1. rhombohedral MnSe (manganese selenide) (R-3m): DFT-PBE maximum site-projected spin moment 4.162 Bohr magnetons
2. orthorhombic TaVO4(100) surface (Cmmm), 6.6 Å film: DFT-PBEsol (remark: doubtful: differences from other cells or methods may come from unequal k-meshes, smearings or other settings) maximum site-projected spin moment 1.086 Bohr magnetons
3. orthorhombic K2PO3F (potassium monofluorophosphate) (Pnma), neutral K vacancy (V_K) (7-fold site), 28-atom cell: DFT-r2SCAN maximum site-projected spin moment 0.096 Bohr magnetons
4. elpasolite Cs2KCrF6: DFT-r2SCAN maximum site-projected spin moment 2.847 Bohr magnetons
5. tetragonal Sr2TiMnO6 (P4/mmm): DFT-r2SCAN (remark: not the ground state) maximum site-projected spin moment 2.538 Bohr magnetons
6. orthorhombic Li3CrO4 (lithium chromate(V)) (Pmn2_1), F replacing O (F_O) (site 2 of 3), 6.25% F: AM05 maximum site-projected spin moment 1.656 Bohr magnetons
7. trigonal GaAl2N3 (P3m1), Cd replacing Ga (Cd_Ga), 1 in 4: RPBE maximum site-projected spin moment 0.293 Bohr magnetons
8. rhombohedral Li2NbAsO6 (R3), Hf replacing Nb (Hf_Nb), 1 in 4: DFT-PBEsol maximum site-projected spin moment 0.092 Bohr magnetons
9. orthorhombic MnSeO3 (manganese selenite) (Pnma), (100) surface, 9.0 Å film: DFT-PBEsol (remark: not the ground state) maximum site-projected spin moment 4.001 Bohr magnetons
10. rhombohedral Al2Se3 (aluminum selenide) (R3), neutral native Al interstitial (Al_i), 40-atom cell: DFT-r2SCAN maximum site-projected spin moment 0.037 Bohr magnetons
11. cubic Ge3N4 (germanium nitride) (I-43d), neutral Ge vacancy (V_Ge), 28-atom cell: DFT-PBE (remark: doubtful) maximum site-projected spin moment 0.479 Bohr magnetons
12. tetragonal TiVO4(100) surface (P-42_1m), 9.1 Å film: DFT-r2SCAN maximum site-projected spin moment 1.466 Bohr magnetons